Compound & System & Theory & Remark & Energy of segregation from the same kind of site in bulk NiSi to the most stable site (negative if bound) [eV] \\
\hline
(101) twin grain boundary in MnP-type NiSi decorated with interstitial O atoms & 0.99 at/nm² of solute & GGA-PBEsol & not checked against measurements; a lower structure may exist & -1.75 \\